First-principles data

Compound & Symmetry & Functional & Density of states within about 0.2 eV of the Fermi level [states/eV per atom] \\
\hline
intermetallic RuZn2Ga & P6_3/mmc & SOGGA & 0.443 \\